Computed values

Compound; System; Method; Remark; Result
NH2/NH-terminated amorphous Si3N4 (4.3 NH2/nm², 4.3 NH/nm²); "reaction [C5H7O2]* + Ru(C6H6)(chd) → [C5H7O2]Ru(C6H6)* + chd (Ru(C6H6)(chd) = (benzene)(1,3-cyclohexadiene)ruthenium) at a full inhibitor layer of acetylacetone (enol) (bound by Hacac + NH2* → C5H7O2* + NH3; 3.4 per nm²), less one molecule per cell,, in-plane cell area 1.16 nm², pressure of the gas 10 Pa"; transition-state theory on optB88-vdW//r2SCAN+rVV10; "not checked against measurements; from a constrained structure, not a true saddle; its edge-sharing tetrahedra may be unusually reactive; one patch of a glass that a learned potential made; the slab has a lower form; the true top may be higher; with estimated vibrations"; "log10 of net reaction events per site per second at 150 °C, disregarding competing reactions -20.9; log10 of net reaction events per site per second at 250 °C, disregarding competing reactions -17.0; log10 of net reaction events per site per second at 350 °C, disregarding competing reactions -14.4"
layered hexagonal (held flat) AlN with B on 16.7% of the cation sites; clamped to the wurtzite phase's (0001) plane at +1% biaxial strain, one quasi-random Al40B8N48 cell; r²SCAN; the same calculation in HSE06 missed its lab check; theoretical electronic band gap (counting any defect levels) 3.6 eV